layered hexagonal (held flat) Zn0.67Mg0.33O with Se on 4.17% of the anion sites, relaxed lattice parameters and positions (zero stress), one Zn32Mg16O46Se2 SQS, no configurational averaging by r²SCAN (remark: not checked against measurements) => lattice constant a 3.466 Å, lattice constant c 4.475 Å
rock salt Al0.67Sc0.33N with Zn on 2.08% of the cation sites and Si on 2.08% of the cation sites, stress-free, one quasi-random Al30Sc16SiZnN48 cell by PBEsol (remark: not checked against measurements) => lattice constant a 4.213 Å
ZnO in the flat-layer P6_3/mmc-type hexagonal structure (planarity imposed), 33.3% of cation sites occupied by Mn, relaxed lattice parameters and positions (zero stress), one Zn32Mn16O48 SQS, no configurational averaging by r²SCAN (remark: not checked against measurements) => lattice constant a 3.484 Å, lattice constant c 4.471 Å
layered hexagonal (held flat) AlN with Zn on 25% of the cation sites and Sn on 25% of the cation sites, stress-free, one quasi-random Al24Zn12Sn12N48 cell by r2SCAN+rVV10 (remark: not checked against measurements) => lattice constant a 3.413 Å, lattice constant c 4.511 Å
wurtzite Al0.67Sc0.33N with Mg on 2.08% of the cation sites and Si on 2.08% of the cation sites, stress-free, one quasi-random Al30Sc16SiMgN48 cell by PBEsol (remark: not checked against measurements) => lattice constant a 3.268 Å, lattice constant c 4.983 Å
sphalerite-structure AlN:(Be,Sn) with 8.33 at.% Be and 8.33 at.% Sn relative to all cations, relaxed lattice parameters and positions (zero stress), one Al40Be4Sn4N48 SQS, no configurational averaging by PBEsol (remark: not checked against measurements) => lattice constant a 4.392 Å
ZrO2 in the polar orthorhombic Pca2_1 structure with Mg replacing 3.12% of the cations and O vacancies on 1.56% (compensating) and 3.12% (uncompensated) of the O sites, relaxed lattice parameters and positions (zero stress), one Zr31MgO61 SQS, no configurational averaging by HSE06 (remark: not checked against measurements) => lattice constant a 5.240 Å, lattice constant b 5.054 Å, lattice constant c 5.083 Å
perovskite BaTiO3 with 4 Ba replaced by Na and 4 Ti by Ta in a supercell of 8 formula units, Cc (No. 9), one stress-free SQS cell, pseudocubic setting with a ≤ b ≤ c by r2SCAN+rVV10 (remark: not checked against measurements) => lattice constant a 3.960 Å, lattice constant b 3.981 Å, lattice constant c 3.981 Å, volume per formula unit 62.77 Å³, mean bond angle at the anions that join octahedra 175.1 degrees, largest deviation of a cell angle from 90° 0.2 degrees
Al0.75Sc0.25N:Zr with compensating cation vacancies, layered hexagonal with the layers fixed flat, cation-site fractions 6.25% Zr and 2.08% vacant, wz (0001) in-plane lattice, ε∥ = -2%, 1 SQS, Al32Sc12Zr3N48 by LDA (remark: not checked against measurements) => lattice constant a 3.195 Å, lattice constant c 4.528 Å
rock salt Zn0.67Mg0.33O with Ga on 4.17% of the cation sites and compensating vacancies on 2.08% of the cation sites, stress-free, one quasi-random Zn29Mg16Ga2O48 cell by r2SCAN+rVV10 (remark: not checked against measurements) => lattice constant a 4.231 Å
BaZrO3 (perovskite, 8 f.u.) with Y-for-Zr substitution (×1) and interstitial H (×1), zero-stress geometry in P1, lowest-energy atomic arrangement found, axes chosen so that apc ≤ bpc ≤ cpc by r2SCAN+rVV10 (remark: not checked against measurements) => lattice constant a 4.194 Å, lattice constant b 4.224 Å, lattice constant c 4.238 Å, volume per formula unit 75.08 Å³, mean bond angle at the anions that join octahedra 170.4 degrees, largest deviation of a cell angle from 90° 0.2 degrees
polar orthorhombic ZrO2 (space group Pca2_1) with 6.25% of the cations replaced by Mg and 6.25% by W, relaxed lattice parameters and positions (zero stress), one Zr28Mg2W2O64 SQS, no configurational averaging by r2SCAN+rVV10 (remark: not checked against measurements) => lattice constant a 5.260 Å, lattice constant b 5.035 Å, lattice constant c 5.068 Å
polar orthorhombic (Pca21) HfO2 with Gd on 12.5% of the cation sites and compensating vacancies on 3.12% of the O sites, (111) film at 0% biaxial strain, one quasi-random Hf28Gd4O62 cell by r2SCAN+rVV10 (remark: not checked against measurements) => lattice constant a 5.250 Å, lattice constant b 5.074 Å, lattice constant c 5.125 Å
AlN:Ca,Ti (16.7 and 16.7 cat%, respectively), layered hexagonal structure with the layers fixed flat, wz (0001) in-plane lattice, ε∥ = 0%, 1 SQS, Al32Ca8Ti8N48 by r²SCAN (remark: not checked against measurements) => lattice constant a 3.254 Å, lattice constant c 4.564 Å
La/Cl co-substituted rutile TiO2 (1 Ti-site La and 1 O-site Cl per 16 f.u.), most stable ordering identified (P1), optimized at zero stress, undistorted rutile axes labeled so that a ≤ b by LDA (remark: not checked against measurements; the rutile cell can't hold a distortion that may lower it) => lattice constant a 4.654 Å, lattice constant b 4.662 Å, lattice constant c 2.988 Å, volume per formula unit 32.35 Å³, largest deviation of a cell angle from 90° 3.4 degrees
zinc-blende Al0.75Sc0.25N co-doped with 4.17% Hf on the cation sublattice and 4.17% C on the anion sublattice, relaxed lattice parameters and positions (zero stress), one Al34Sc12Hf2C2N46 SQS, no configurational averaging by r²SCAN (remark: not checked against measurements) => lattice constant a 4.529 Å
sphalerite-structure Al0.75Sc0.25N:(Zn,Hf) with 2.08 at.% Zn and 2.08 at.% Hf relative to all cations, relaxed lattice parameters and positions (zero stress), one Al34Sc12HfZnN48 SQS, no configurational averaging by PBEsol (remark: not checked against measurements) => lattice constant a 4.509 Å
AlN:Be,Si (16.7 and 16.7 cat%, respectively), layered hexagonal structure with the layers fixed flat, relaxed lattice parameters and positions (zero stress), one Al32Be8Si8N48 SQS, no configurational averaging by r²SCAN (remark: not checked against measurements) => lattice constant a 3.205 Å, lattice constant c 4.165 Å
Cd-substituted rocksalt MgO (8 Cd_Mg per 16-f.u. cell), stress-free P1 structure, one SQS configuration, axes of the pseudocubic cell with a ≤ b ≤ c by LDA (remark: not checked against measurements) => lattice constant a 4.435 Å, lattice constant b 4.436 Å, lattice constant c 4.437 Å, volume per formula unit 21.82 Å³, largest deviation of a cell angle from 90° 0.4 degrees
polar orthorhombic ZrO2 (space group Pca2_1) with 6.25% of the cations replaced by Y and 3.12% by Mo, relaxed lattice parameters and positions (zero stress), one Zr29Y2MoO64 SQS, no configurational averaging by r²SCAN (remark: not checked against measurements) => lattice constant a 5.301 Å, lattice constant b 5.086 Å, lattice constant c 5.111 Å
Zn and W co-doped wurtzite GaN (37.5% and 12.5% of cation sites, respectively), relaxed lattice parameters and positions (zero stress), one Ga24Zn18W6N48 SQS, no configurational averaging by PBEsol (remark: not checked against measurements) => lattice constant a 3.244 Å, lattice constant c 5.239 Å
zinc blende GaN with Be on 25% of the cation sites and Ge on 25% of the cation sites, stress-free, one quasi-random Ga24Be12Ge12N48 cell by PBEsol (remark: not checked against measurements) => lattice constant a 4.357 Å
AlN in the flat-layer P6_3/mmc-type hexagonal structure (planarity imposed), 25% of cation sites occupied by Dy, relaxed lattice parameters and positions (zero stress), one Al36Dy12N48 SQS, no configurational averaging by LDA (remark: not checked against measurements) => lattice constant a 3.436 Å, lattice constant c 4.424 Å
AlN:Mg,Zr (8.33 and 8.33 cat%, respectively), layered hexagonal structure with the layers fixed flat, wz (0001) in-plane lattice, ε∥ = -2%, 1 SQS, Al40Mg4Zr4N48 by r²SCAN (remark: not checked against measurements) => lattice constant a 3.114 Å, lattice constant c 4.651 Å